| crystal | symmetry | case | theory | result |
|---|---|---|---|---|
| orthorhombic In5Au2SnSb (indium gold tin antimonide) | Imm2, no. 44 | - | OFR2 | density of states within about 0.2 eV of the Fermi energy 0.396 states/eV per atom |
| tetragonal intermetallic NbNi2Fe | P4/mmm, no. 123 | - | WC | density of states within about 0.2 eV of the Fermi energy 0.988 states/eV per atom; average Fermi velocity 2.579 10⁵ m/s; spin polarization near the Fermi level -49.90 %; max. atomic spin moment ms 2.207 Bohr magnetons |
| δ′-dititanium nitride | I41/amd, no. 141 | ε = +2.4% along [001], all other strain components zero | WC | density of states within about 0.2 eV of the Fermi energy 0.409 states/eV per atom; strain energy per atom 6.727 meV per atom; σ_uniaxial (tensile > 0) 7.117 GPa |
| tetragonal intermetallic Ta5Fe4Co | P4/mmm, no. 123 | - | LDA | density of states within about 0.2 eV of the Fermi energy 0.947 states/eV per atom; spin polarization near the Fermi level 34.90 %; max. atomic spin moment ms 1.045 Bohr magnetons |